MgPt2In3 (space group R3m), neutral Mg vacancy, 24-atom cell
functional: GGA-PBEsol
density of states within about 0.4 eV of the Fermi level: 0.416 states/eV per atom